tetragonal Co2Pr2Si2I (space group I4/mmm)
functional: r2SCAN
remark: 4f moments left out
net spin moment: 0.0 μ_B/atom

HoScCl6 (space group F222)
functional: r²SCAN+rVV10
remark: 4f moments left out
net spin moment: 0.0 μ_B/atom

cubic ZrThBa2O6 (space group Fm-3m)
functional: r2SCAN
net spin moment: 0.0 μ_B/atom

monoclinic ordered Cu2Hg0.5Cd0.5S2 (space group C2)
functional: r2SCAN
net spin moment: 0.0 μ_B/atom

Nb3Rh2Bi2 (space group I4/mmm)
functional: r²SCAN+rVV10
net spin moment: 0.0 μ_B/atom

monoclinic CrSrO4 (space group P21/m)
functional: r²SCAN+rVV10
net spin moment: 0.0 μ_B/atom

tetragonal NbGeAs (space group P4/nmm)
functional: r2SCAN
net spin moment: 0.0 μ_B/atom

tetragonal Pt2LaSi2 (space group P4/nmm)
functional: r2SCAN
net spin moment: 0.0 μ_B/atom

rhombohedral Sc5AuCu4O10 (space group R-3m)
functional: HSE06
net spin moment: 0.0 μ_B/atom

rhombohedral RhErPb3O6 (space group R-3c)
functional: r2SCAN
remark: 4f moments left out
net spin moment: 0.0 μ_B/atom

trigonal CdCl2 (space group P-3m1)
functional: r²SCAN+D4
net spin moment: 0.0 μ_B/atom

orthorhombic Ga2NiMg (space group Cmcm)
functional: r2SCAN
net spin moment: 0.0 μ_B/atom

rhombohedral Ni3YLa (space group R-3m)
functional: PBE
net spin moment: 0.0 μ_B/atom

tetragonal BiHf2 (space group P4/nmm)
functional: r²SCAN+rVV10
net spin moment: 0.0 μ_B/atom

monoclinic ordered Ge0.6Si0.4Te (space group Cm)
functional: r2SCAN
net spin moment: 0.0 μ_B/atom

orthorhombic ordered Sn0.5Si0.5O2 (space group Cmcm)
functional: r²SCAN+rVV10
net spin moment: 0.0 μ_B/atom